First-principles data

cubic PtAg3 in Pm-3m | PBE | ρ 12.60 g/cm^3 | average nearest-neighbor distance 2.891 Å | cell length a 4.089 Å | mean Ag–neighbor distance (12 nearest neighbors) 2.891 Å | mean Pt–neighbor distance (12 nearest neighbors) 2.891 Å
monoclinic gallium trichloride in C2/m | PBE+D3(BJ) | ρ 3.138 g/cm^3 | average nearest-neighbor distance 2.384 Å | cell length a 6.052 Å | b lattice parameter 10.47 Å | cell parameter along the c axis 6.199 Å | conventional-cell β 108.5 degrees; vs experiment: GaCl3 (triclinic, P-1): density = 2.47 g/cm³
tetragonal ordered Mg0.25Hg0.75Te in I-42m | PBEsol | ρ 6.897 g/cm^3 | average nearest-neighbor distance 2.801 Å | cell length a 6.491 Å | cell parameter along the c axis 12.99 Å | mean Hg–neighbor distance (4 nearest neighbors) 2.818 Å
TaNb3O10 in Pm | PBEsol | ρ 4.258 g/cm^3 | average nearest-neighbor distance 1.852 Å | cell length a 5.668 Å | b lattice parameter 3.551 Å | cell parameter along the c axis 12.01 Å | conventional-cell β 90.03 degrees
monoclinic ordered Hf0.5Zr0.5GeO4 in Pm | PBEsol | ρ 6.669 g/cm^3 | average nearest-neighbor distance 1.841 Å | cell length a 5.473 Å | b lattice parameter 3.637 Å | cell parameter along the c axis 6.913 Å | conventional-cell β 100.7 degrees
corundum-type gallium oxide | PBEsol | ρ 6.394 g/cm^3 | average nearest-neighbor distance 1.932 Å | cell length a 5.006 Å | cell parameter along the c axis 13.46 Å | mean Ga–neighbor distance (6 nearest neighbors) 2.006 Å; vs experiment: density = 6.44 g/cm³ (alpha), a = 4.979, c = 13.429 Å (α (corundum type), 297 K, X-ray diffraction)
tetragonal PbSnSe2 in P4/mmm | r2SCAN | ρ 7.077 g/cm^3 | average nearest-neighbor distance 3.049 Å | mean Pb–neighbor distance (6 nearest neighbors) 3.050 Å | mean Sn–neighbor distance (6 nearest neighbors) 3.050 Å
InGaAsN in Pmc21 | PBEsol | ρ 6.121 g/cm^3 | average nearest-neighbor distance 2.140 Å | cell length a 3.807 Å | b lattice parameter 6.526 Å | cell parameter along the c axis 5.973 Å | mean N–neighbor distance (4 nearest neighbors) 2.094 Å